First-principles data

When Sr2TaN3 (C2/c) is calculated with DFT (r2SCAN), the density is 6.20 g/cm3, the formation energy with respect to competing phases is -154 meV per atom and the atomization energy per atom is 5.66 eV per atom.
When Mg3Rh4Sn (Im-3m) is calculated with DFT (r2SCAN), the calculated band-gap energy is 0.00 eV.
When a (100)-oriented surface of δ-hafnium(III) nitride is calculated with RPBE, the RPBE E_ads(CO, molecular) is -0.87 eV.
We ran DFT (r2SCAN) on Ni2Al3 (I4/mmm) and found that its density is 5.28 g/cm3, its formation energy with respect to competing phases is 109 meV per atom, its atomization energy per atom is 4.55 eV per atom and its total DOS at the Fermi energy is 0.24 per eV per atom. As measured, Ni2Al3 (P-3m1) has a density of 4.9 g/cm³.
When Sc5S2 (C2/c) is calculated with DFT (r2SCAN), the E_form is -1.12 eV per atom.
When Ca8InCr7F40 (P-1) is calculated with r²SCAN+U (remark: the magnetic order is undecided), the magnetic moment is 0.05 μ_B/atom.
We ran DFT (r2SCAN) on SmZnPO (R-3m) (remark: 4f moments left out) and found that its magnetic moment is 0.00 μ_B/atom.
When Pd5Se4 (P21/c) is calculated with r²SCAN+rVV10, the magnetic moment is 0.00 μ_B/atom.
When Mg2CdS3 (Cmc21) is calculated with DFT (r2SCAN), the calculated band-gap energy is 3.21 eV.
We ran DFT (r2SCAN) on a (100)-oriented surface of Rb16PbHg7F32 (P4/mmm) and found that its surface energy is 0.19 J/m^2.
We ran DFT (PBEsol) on a (001)-oriented surface of alpha-NbPt3 and found that its E_vac − EF is 5.33 eV.
We ran DFT (r2SCAN) on Mn2CoB2 (Cmmm) and found that its largest atom-resolved magnetic moment is 2.72 Bohr magnetons, its volume magnetization μ0M is 1.76 T, its magnitude of the spin polarization at the Fermi level is 53 % and its energy of the lowest non-ferromagnetic order relative to the ferromagnetic state is 52 meV per magnetic atom.
We ran r²SCAN+rVV10 on NbTeSe (P21/m) and found that its bulk modulus B0 is 37 GPa.
When a (121)-oriented surface of Li4Ti2V3O10 (P-1) (on: anion) is calculated with r²SCAN+U, the adsorption energy of atomic hydrogen on a surface anion is -0.12 eV.
When LiRh2As (Fm-3m) is calculated with DFT (r2SCAN), the average volume per atom is 12.7 Å³/atom.
When ditin trioxide (Sn2O3) (R-3) is calculated with DFT (r2SCAN), the CBM effective mass is 1.24 m_0.